Computed values

| Crystal | Case | Functional | Remark | Shortest edge of the pseudocubic cell [Å] | Middle edge of the pseudocubic cell [Å] | Longest edge of the pseudocubic cell [Å] |
|---|---|---|---|---|---|---|
| antipolar orthorhombic (Pbca) Hf0.5Zr0.5O2 with Lu on 6.25% of the cation sites and compensating vacancies on 1.56% of the O sites | clamped to the polar phase's (111) plane at +2% biaxial strain, in its own lowest orientation, one quasi-random Hf15Zr15Lu2O63 cell | GGA-PBEsol | not checked against measurements | 5.068 | 5.123 | 5.276 |
| ZrO₂ + 6.25 at.% Sc + 3.12 at.% W (cation basis), orthorhombic Pbca, antipolar | stress-free, one quasi-random Zr29Sc2WO64 cell | r²SCAN | not checked against measurements | 5.034 | 5.090 | 5.258 |
| polar orthorhombic (Pca21) HfO2 with Gd on 12.5% of the cation sites and compensating vacancies on 3.12% of the O sites | clamped to the polar phase's (001) plane at +2% biaxial strain, in its own lowest orientation, one quasi-random Hf28Gd4O62 cell | r²SCAN | not checked against measurements | 5.028 | 5.179 | 5.379 |
| P21/c HfO₂ with 18.8% of the cations replaced by Eu, charge-balanced by O vacancies at 4.69% site concentration | stress-free, one quasi-random Hf26Eu6O61 cell | HSE | not checked against measurements | 5.218 | 5.223 | 5.355 |
| monoclinic (P21/c) HfO2 with Se on 6.25% of the anion sites | stress-free, Hf32O60Se4 cell | HSE | not checked against measurements | 5.239 | 5.275 | 5.328 |
| antipolar orthorhombic (Pbca) Hf0.5Zr0.5O2 with Sc on 6.25% of the cation sites and W on 3.12% of the cation sites | stress-free, one quasi-random Zr15Hf14Sc2WO64 cell | GGA-PBEsol | not checked against measurements | 4.997 | 5.053 | 5.223 |
| tetragonal P42/nmc Hf₀.₅Zr₀.₅O₂ with Zn substituting 3.12% of the cation sites and charge-compensating vacancies on 1.56% of the O sites | clamped to the polar phase's (111) plane at +2% biaxial strain, in its own lowest orientation, one quasi-random Zr16Hf15ZnO63 cell | LDA | not checked against measurements; the tetragonal cell is distorted, and is tetragonal only on average | 5.043 | 5.060 | 5.148 |
| barium and tantalum co-doped Hf₀.₅Zr₀.₅O₂, monoclinic P21/c polymorph, 3.12% and 6.25% of cation sites respectively | stress-free, one quasi-random Zr15Hf14Ta2BaO64 cell | HSE | not checked against measurements | 5.156 | 5.202 | 5.322 |